Calculated properties

Crystal	Symmetry	Case	Functional	Remark	Smallest-magnitude principal value of the ⁸⁷Sr hyperfine tensor [MHz]	Intermediate-magnitude principal value of the ⁸⁷Sr hyperfine tensor [MHz]	Principal HFCC A(⁸⁷Sr), greatest in magnitude [MHz]
β-gallium oxide	C2/m, #12	Sr-for-Ga substitution, charge +2, spin 3/2, on the Ga site with 6 O at a mean 2.00 Å, about Cs symmetry, nucleus: Sr with 7 O at 2.33 to 2.76 Å, part of the defect, 2.38 Å from the atom with the most spin	DFT-HSE06	a lower, rearranged state exists; a state with opposed spins is lower; the ground state is unsure; the isotropic part lacks core polarization	-1.17	-2.33	-6.21
o-hafnium oxide	Pca21, #29	Sr-for-Hf substitution adjacent to a Ta-for-Hf substitution, charge 0, spin 1/2, about C1 symmetry, nucleus: Sr with 8 O at 2.31 to 3.05 Å, part of the defect, 2.32 Å from the atom with the most spin	DFT-HSE06	this charge is never the stable one; the electron may be partly the host's own; the isotropic part lacks core polarization	-12.2	-12.3	-33.6